Computed values

* gaseous Co(acac)(CO)⁺, quartet, cation of: (acetylacetonato)(carbonyl)cobalt: B2GP-PLYP-D3(BJ)//ωB97X-D3(BJ) ΔEel(quartet → doublet) 0.49 eV